DFT results

Q: What does transition-state theory on rev-vdW-DF2//r²SCAN+rVV10 give for the reaction SiMe3(OMe) → C4H11OSi* + H* (by C-H scission, with the H going to the surface's N; SiMe3(OMe) = methoxytrimethylsilane) on clean (100)-oriented TiN surface (in-plane cell area 1.16 nm², pressure of the gas 10 Pa) (remark: this method missed its lab check on sticking probabilities; with estimated vibrations)?
A: The base-10 logarithm of the unimolecular rate constant from the adsorbed state in s⁻¹ at 250 °C is 4.1.

Task: estimate the B2GP-PLYP-D3(BJ)//ωB97X-D3(BJ) result for the gas-phase dissociative ionization e⁻ + BBr3(PMe3) → BBr2(PMe3)⁺ + Br + 2 e⁻ (remark: not checked against measurements).
Answer: thermodynamic energy threshold E_thr at 0 K 9.33 eV

Task: estimate the LAK with a full core hole on r²SCAN geometries result for an O atom (neighbours In at 2.14 Å (which has 5 O), In at 2.14 Å (5 O), In at 2.15 Å (5 O), In at 2.23 Å (5 O)) in a-In2O3 (defect-free, melt-quenched sample 4, broadened by 1 eV, energy scale aligned to the experimental peak of ZnO) (remark: not checked against measurements; a learned potential made the glass).
Answer: O K-edge XANES peak height (absolute cross section, peak 1 of 2) 1.00 Mb and oxygen K-edge photoabsorption cross section at peak 2 of 2 0.91 Mb

Q: What does rev-vdW-DF2 on r²SCAN+rVV10 geometries give for one H2 molecule in amorphous carbon-doped silicon oxide (SiCOH) with a methyl/Si molar ratio of one third (represented by Si30C10O55H30) (one supercell's bottleneck, ring window of 11 Si + 11 O atoms, centered 1.76 Å from the nearest atom of the guest-free host, minimum contact distance d(H–H) = 2.01 Å) (remark: not checked against measurements; the glass is a bond-switching model)?
A: The ETS − E_gas for permeation (TS: highest point of the easiest path through the glass, gas: free-gas reference state) is 0.35 eV and the diffusion activation energy ED (maximum along the most favourable pathway through the glass, measured from the most stable site) is 0.47 eV.

Q: What does r²SCAN+rVV10 with HSE06 band edges give for an interstitial tantalum atom (Ta_i) in gamma-indium monoselenide (space group R3m, rhombohedral) (remark: a lower state may be missing; a charge may not be stable)?
A: The ZPL energy for hole capture by the +1 charge state is 0.87 eV, the lattice relaxation energy for hole capture by the +1 charge state is 0.68 eV, the average phonon energy for hole capture in charge state +1 is 10 meV, the Huang–Rhys factor S (lower bound, hole capture, q = +1) is 66.4 and the ΔEb (classical, nonradiative hole capture, q = +1) is 0.01 eV.

Q: What does HSE06-D3(BJ)//r²SCAN+rVV10 give for tetrakis(dimethylamido)hafnium adsorbed on a full inhibitor layer of acetic acid (bound by AcOH + OH* → C2H3O2* + H2O; 5.4 per nm²), less one molecule per cell, on amorphous Al2O3 with 7.2 OH per nm² (1.11 nm² cell) (remark: not checked against measurements; one patch of a glass that a learned potential made; the reference layer relaxed to a lower form; the slab has a lower form)?
A: The adsorption energy of the intact molecule, negative when bound is -1.01 eV.

Q: What does r²SCAN+SOC give for B33 ZrPd (after r2SCAN structural relaxation, unit cell with a < c < b) (remark: the lattice has imaginary phonons at 295 K in one or more functionals)?
A: The (ρ₀λ)_a, constant mean free path is 14.6 ×10⁻¹⁶ Ω m², the ρ₀λ product along b (constant mean free path approximation) is 18.6 ×10⁻¹⁶ Ω m², the ρλ along the c axis at constant λ is 21.7 ×10⁻¹⁶ Ω m² and the ρλ product (constant mean free path, from the direction-averaged conductivity) is 17.8 ×10⁻¹⁶ Ω m².

Q: What does r²SCAN give for orthorhombic Sr2Bi3 (space group Pnna, orthorhombic) (crystal structure from r²SCAN, lattice constants ordered c < b < a) (remark: without dispersion, so weakly bound layers or chains may lie too far apart)?
A: The specific Sharvin conductance, (111) plane is 0.191 ×10¹⁵ S/m².

Q: What does DD-PBE0 on HSE06 geometries give for boron incorporated on the germanium sublattice (B_Ge) in α-quartz germanium dioxide (space group P3121, trigonal) (charge +1, spin 1, about C1 symmetry, nucleus: Ge with 4 O at 1.72 to 1.83 Å, 4.13 Å from the atom with the most spin) (remark: a lower, rearranged state exists; the isotropic part lacks core polarization)?
A: The ⁷³Ge Fermi contact hyperfine interaction is 6.84 MHz and the uniaxial part (A∥ − A_iso)/2 of the Ge-73 hyperfine tensor is -0.09 MHz.

Task: estimate the harmonic transition-state theory on r²SCAN+rVV10//rev-vdW-DF2 result for COH* dissociation to CO* + H* at the (10-11) surface of ruthenium (remark: the same calculation in rev-vdW-DF2 missed its lab check on barriers).
Answer: log10(kf/s⁻¹) at 200 °C 4.1, log10(kf/s⁻¹) at 300 °C 5.7, log10(kf/s⁻¹) at 400 °C 6.8 and lg(k_rev/s⁻¹) at 300 °C, site-normalised, unit coverages -0.9

Task: estimate the RPBE//r²SCAN+rVV10 result for the reaction BCl3(g) + H* → BCl2* + HCl(g) (exchange with a surface group; the two bonds swap partners) at a surface Si atom on H-terminated Si(110) (1.25 nm² supercell) (remark: not checked against measurements).
Answer: ΔE_ads before reaction (negative if bound) 0.15 eV, ΔE_rxn from the separated reactants to the separated products 1.14 eV, reaction energy excluding product desorption (separated reactants to adsorbed products) 1.18 eV and ΔE_des of the gaseous product -0.04 eV

Task: estimate the HSE06 result for a vacancy of C next to a vacancy of C in 4H-SiC (space group P63mc) (on the quasi-cubic site of C and the quasi-cubic site of C, net spin 0 μB at charge 0 and 1 μB at charge -1) (remark: such energies were too low in their lab check).
Answer: vertical luminescence energy for conduction-band electron capture, initial defect charge 0 0.34 eV, E_opt (vertical), electron photoionization to the conduction band from charge -1 1.24 eV, classical (Franck-Condon) emission energy for radiative hole capture at charge -1 1.90 eV and vertical absorption energy for exciting a valence band electron to the defect at charge 0 2.80 eV